monoclinic HfO₂ (space group P2₁/c), Au interstitial, charge +2, spin 1/2, about Ci symmetry, nucleus: Hf with 7 O at 2.02 to 2.32 Å, 3.32 Å from the atom with the most spin, mean of 2 alike by r2SCAN on HSE06 geometries (remark: hardly checked against measurements for such a metal; this charge is never the stable one; the isotropic part lacks core polarization) => isotropic component of the ¹⁷⁷Hf hyperfine tensor -3.80 MHz, ¹⁷⁷Hf dipolar HFC A_dip (A∥ = A_iso + 2A_dip) -0.12 MHz